Calculations on Ca₃In₁₁ [Immm] with DFT (r2SCAN) yield a ⟨q_Bader⟩(Ca) of 1.38 e and a ⟨q_Bader⟩(In) of -0.38 e.
With r2SCAN+rVV10, we obtain for Cs₄RbK₃I₈ [R3̄m] a ⟨q_Bader⟩(Cs) of 0.81 e, a ⟨q_Bader⟩(Rb) of 0.82 e, a ⟨q_Bader⟩(K) of 0.84 e and a ⟨q_Bader⟩(I) of -0.82 e.
With DFT (r2SCAN), we obtain for BaY₂O₄ [Pnma] a ⟨q_Bader⟩(Ba) of 1.51 e, a ⟨q_Bader⟩(Y) of 2.19 e and a ⟨q_Bader⟩(O) of -1.47 e.
With DFT (r2SCAN), we obtain for CaScZn₁₀ [Pmmm] a ⟨q_Bader⟩(Ca) of 1.36 e, a ⟨q_Bader⟩(Sc) of 1.53 e and a ⟨q_Bader⟩(Zn) of -0.29 e.
Calculations on Ca₂Rh₄Ga₃Ge [P4̄m2] with DFT (r2SCAN) yield a ⟨q_Bader⟩(Ca) of 1.45 e, a ⟨q_Bader⟩(Rh) of -0.95 e, a ⟨q_Bader⟩(Ga) of 0.28 e and a ⟨q_Bader⟩(Ge) of 0.09 e.
With DFT (r2SCAN), we obtain for Bi₁₄O₁₆(SeO₄)₅ [C2] a ⟨q_Bader⟩(Bi) of 2.00 e, a ⟨q_Bader⟩(Se) of 2.95 e and a ⟨q_Bader⟩(O) of -1.19 e.
Calculations on C10H18Cl4CoN2O2 [P-1] with r2SCAN+rVV10 yield a ⟨q_Bader⟩(N) of -1.11 e, a ⟨q_Bader⟩(H) of 0.25 e, a ⟨q_Bader⟩(Co) of 1.16 e, a ⟨q_Bader⟩(C) of 0.18 e, a ⟨q_Bader⟩(O) of -1.21 e and a ⟨q_Bader⟩(Cl) of -0.69 e.
With DFT (r2SCAN), we obtain for ScZr₂Zn₅ [I4/mmm] a ⟨q_Bader⟩(Sc) of 1.42 e, a ⟨q_Bader⟩(Zr) of 1.07 e and a ⟨q_Bader⟩(Zn) of -0.71 e.
With DFT (r2SCAN), we obtain for La₃NiGa₅ [P6̄2m] a ⟨q_Bader⟩(La) of 1.32 e, a ⟨q_Bader⟩(Ni) of -0.70 e and a ⟨q_Bader⟩(Ga) of -0.65 e.
Calculations on Cr₂CoNi₃ [P2/c] with DFT (r2SCAN) yield a ⟨q_Bader⟩(Cr) of 0.69 e, a ⟨q_Bader⟩(Co) of -0.16 e and a ⟨q_Bader⟩(Ni) of -0.41 e.
With r2SCAN+U, we obtain for Ba₃Cr₂O₈ [Cc] a ⟨q_Bader⟩(Ba) of 1.64 e, a ⟨q_Bader⟩(Cr) of 2.07 e and a ⟨q_Bader⟩(O) of -1.13 e.
Calculations on CrCo₅Ir₆ [Immm] with DFT (r2SCAN) yield a ⟨q_Bader⟩(Cr) of 1.05 e, a ⟨q_Bader⟩(Co) of 0.46 e and a ⟨q_Bader⟩(Ir) of -0.56 e.
With DFT (r2SCAN), we obtain for Mg₃Cu₇Zn₂ [R3̄m] a ⟨q_Bader⟩(Mg) of 1.57 e, a ⟨q_Bader⟩(Cu) of -0.60 e and a ⟨q_Bader⟩(Zn) of -0.26 e.
Calculations on Mg₄PdAg₂Au [R3̄m] with DFT (r2SCAN) yield a ⟨q_Bader⟩(Mg) of 1.58 e, a ⟨q_Bader⟩(Pd) of -1.85 e, a ⟨q_Bader⟩(Ag) of -1.21 e and a ⟨q_Bader⟩(Au) of -2.05 e.
Calculations on Sr3Ca2Zn2 [C2/m] with DFT (r2SCAN) yield a ⟨q_Bader⟩(Sr) of 1.03 e, a ⟨q_Bader⟩(Ca) of 0.93 e and a ⟨q_Bader⟩(Zn) of -2.47 e.
Calculations on RbScAu₂Sb₂ [P3̄m1] with r2SCAN+rVV10 yield a ⟨q_Bader⟩(Rb) of 0.75 e, a ⟨q_Bader⟩(Sc) of 1.68 e, a ⟨q_Bader⟩(Au) of -0.98 e and a ⟨q_Bader⟩(Sb) of -0.23 e.
Calculations on YSc₂MgN [P4/mmm] with DFT (r2SCAN) yield a ⟨q_Bader⟩(Y) of 1.20 e, a ⟨q_Bader⟩(Sc) of 1.11 e, a ⟨q_Bader⟩(Mg) of -1.32 e and a ⟨q_Bader⟩(N) of -2.11 e.
With DFT (r2SCAN), we obtain for Na₄PdPtH₄ [P4/mmm] a ⟨q_Bader⟩(Na) of 0.82 e, a ⟨q_Bader⟩(Pd) of -0.58 e, a ⟨q_Bader⟩(Pt) of -0.73 e and a ⟨q_Bader⟩(H) of -0.49 e.
Calculations on FrNpSe₂ [P6₃/mmc] with r2SCAN+rVV10 yield a ⟨q_Bader⟩(Fr) of 0.77 e, a ⟨q_Bader⟩(Np) of 1.80 e and a ⟨q_Bader⟩(Se) of -1.29 e.
Calculations on SrCaPdO₃ [C2/m] with DFT (r2SCAN) yield a ⟨q_Bader⟩(Sr) of 1.55 e, a ⟨q_Bader⟩(Ca) of 1.57 e, a ⟨q_Bader⟩(Pd) of 0.73 e and a ⟨q_Bader⟩(O) of -1.28 e.
Calculations on Y₈Pt [P6̄2m] with DFT (r2SCAN) yield a ⟨q_Bader⟩(Y) of 0.33 e and a ⟨q_Bader⟩(Pt) of -2.61 e.
With DFT (r2SCAN), we obtain for La2Ni4Al5 [Fmmm] a ⟨q_Bader⟩(La) of 1.41 e, a ⟨q_Bader⟩(Ni) of -1.96 e and a ⟨q_Bader⟩(Al) of 1.00 e.
With DFT (r2SCAN), we obtain for CaCo₂AsN [Cmcm] a ⟨q_Bader⟩(Ca) of 1.44 e, a ⟨q_Bader⟩(Co) of 0.35 e, a ⟨q_Bader⟩(As) of -0.72 e and a ⟨q_Bader⟩(N) of -1.42 e.
With r2SCAN+U, we obtain for NiSO4·H2O [C2/c] a ⟨q_Bader⟩(Ni) of 1.44 e, a ⟨q_Bader⟩(H) of 0.66 e, a ⟨q_Bader⟩(S) of 4.10 e and a ⟨q_Bader⟩(O) of -1.37 e.
Calculations on AgPd₃F₉ [C2/c] with DFT (r2SCAN) yield a ⟨q_Bader⟩(Ag) of 0.90 e, a ⟨q_Bader⟩(Pd) of 1.45 e and a ⟨q_Bader⟩(F) of -0.58 e.
Calculations on Nd2CdGe2 [P4/mbm] with DFT (r2SCAN) yield a ⟨q_Bader⟩(Nd) of 1.40 e, a ⟨q_Bader⟩(Cd) of -0.37 e and a ⟨q_Bader⟩(Ge) of -1.21 e.
Calculations on Y₅Mg₄Pt₂ [Pbam] with DFT (r2SCAN) yield a ⟨q_Bader⟩(Y) of 1.29 e, a ⟨q_Bader⟩(Mg) of -0.13 e and a ⟨q_Bader⟩(Pt) of -2.95 e.
Calculations on Pd₂PtAg₉ [P4/mmm] with DFT (r2SCAN) yield a ⟨q_Bader⟩(Pd) of -0.22 e, a ⟨q_Bader⟩(Pt) of -0.47 e and a ⟨q_Bader⟩(Ag) of 0.10 e.
Calculations on Ca₄Cu₃Ag [Pmm2] with DFT (r2SCAN) yield a ⟨q_Bader⟩(Ca) of 1.31 e, a ⟨q_Bader⟩(Cu) of -1.27 e and a ⟨q_Bader⟩(Ag) of -1.44 e.
With r2SCAN+rVV10, we obtain for Cs₂KCuCl₆ [Fm3̄m] a ⟨q_Bader⟩(Cs) of 0.88 e, a ⟨q_Bader⟩(K) of 0.84 e, a ⟨q_Bader⟩(Cu) of 1.18 e and a ⟨q_Bader⟩(Cl) of -0.63 e.
With DFT (r2SCAN), we obtain for Ba₂Ca₃Al₅Si₅ [P6̄m2] a ⟨q_Bader⟩(Ba) of 1.15 e, a ⟨q_Bader⟩(Ca) of 1.36 e, a ⟨q_Bader⟩(Al) of 1.16 e and a ⟨q_Bader⟩(Si) of -2.44 e.
Calculations on Sr₂NiCu₆Zn [C2/m] with DFT (r2SCAN) yield a ⟨q_Bader⟩(Sr) of 1.38 e, a ⟨q_Bader⟩(Ni) of -0.45 e, a ⟨q_Bader⟩(Cu) of -0.36 e and a ⟨q_Bader⟩(Zn) of -0.14 e.